Computed values

In3AlAs4 (space group Cm), Cm order with 46% unlike pairs by r2SCAN meta-GGA → energy relative to the Cm order with 42% unlike pairs -3.793 meV/atom
ordered CdSe0.25Te0.75 (space group Pm) by HSE06 hybrid DFT (remark: doubtful: it includes the strain energy of another functional's geometry) → energy relative to the Cm order with 42% unlike pairs -1.784 meV/atom